Simulation summary

* luzonite Ga3AlAs4, calcium replacing aluminum (CaAl), an ordered alloy: r2SCAN net atomic charge of Ca from Bader analysis, defect charge state -1 1.40 e
* CaF2(111), top Ca atom (originally bonded to 7 F) carrying 1 TMEDA (TMEDA = tetramethylethylenediamine), 1.52 nm² cell: r2SCAN+rVV10 atomic charge of Ca from Bader analysis 1.69 e, total Bader charge on the ligands 0.04 e, Δz(Ca), outward positive 0.12 angstrom, smallest bond length linking the calcium atom to the surface 2.32 angstrom, residual coordination number of the Ca atom to the surface 7